triclinic C28H16Cu2F8N2O10 (P-1, No. 2) / r2SCAN+rVV10 / C44: 21.7 GPa / C55: 7.2 GPa / C66: 7.3 GPa / C14: -5.7 GPa / C15: 3.3 GPa / C16: 0.0 GPa
Sc2MnZn3 (P63/mmc) / r²SCAN / C11: 162 GPa / C12: 47.8 GPa / C13: 46.7 GPa / C33: 172 GPa / C44: 49.6 GPa
tetragonal Hf3Pd12In (P4/mmm, No. 123) / r²SCAN / C11: 270 GPa / C12: 144 GPa / C13: 141 GPa / C33: 264 GPa / C44: 101 GPa / C66: 105 GPa
triclinic C10H8N14Zn (P-1, No. 2) / r2SCAN+rVV10 / C45: -0.9 GPa / C46: 0.5 GPa / C56: -1.1 GPa
monoclinic CuScTe2 (P2/m, No. 10) / r2SCAN+rVV10 / C46: 8.2 GPa
monoclinic Ca2Ru2B2C (C2/m, No. 12) / r²SCAN / C44: 24.4 GPa / C55: 55.8 GPa / C66: 57.2 GPa / C15: -6.3 GPa / C25: 7.9 GPa / C35: -10.9 GPa
monoclinic BaGa7 (C2/m, No. 12) / r²SCAN (remark: elastically unstable) / C44: -1.0 GPa / C55: 21.7 GPa / C66: 15.1 GPa / C15: 12.3 GPa / C25: -2.6 GPa / C35: -3.7 GPa
BaLa2Ge2S8 (Cc) / r2SCAN+rVV10 / C11: 55.7 GPa / C12: 29.9 GPa / C13: 28.0 GPa / C22: 63.7 GPa / C23: 33.0 GPa / C33: 83.8 GPa
triclinic Bi6RuO12 (P-1, No. 2) / r²SCAN / C11: 133 GPa / C12: 51.9 GPa / C13: 52.3 GPa / C22: 127 GPa / C23: 62.3 GPa / C33: 146 GPa
tetragonal Cu4Zn (I4/m, No. 87) / r²SCAN / C11: 207 GPa / C12: 114 GPa / C13: 135 GPa / C33: 185 GPa / C44: 83.6 GPa / C66: 63.8 GPa
Zr2Zn2In (Cmmm) / r²SCAN / C44: 69.4 GPa / C55: 88.2 GPa / C66: 86.0 GPa
monoclinic Sc2VO5 (C2, No. 5) / r2SCAN+U / C46: -2.9 GPa
monoclinic Y5Ag2 (C2/c, No. 15) / r²SCAN / C44: 21.8 GPa / C55: 24.1 GPa / C66: 17.7 GPa / C15: 9.6 GPa / C25: -1.4 GPa / C35: 7.1 GPa
tetragonal Na3OsH7 (P42/mnm, No. 136) / r²SCAN / C11: 64.8 GPa / C12: 12.8 GPa / C13: 16.3 GPa / C33: 63.8 GPa / C44: 18.0 GPa / C66: 13.5 GPa
orthorhombic AgAuF4 (Fddd, No. 70) / r²SCAN / C11: 118 GPa / C12: 33.8 GPa / C13: 29.8 GPa / C22: 41.1 GPa / C23: 22.8 GPa / C33: 46.7 GPa
BaSn2O3 (C2/c) / r²SCAN / C44: 19.3 GPa / C55: 18.9 GPa / C66: 12.2 GPa / C15: -7.3 GPa / C25: -3.0 GPa / C35: -6.4 GPa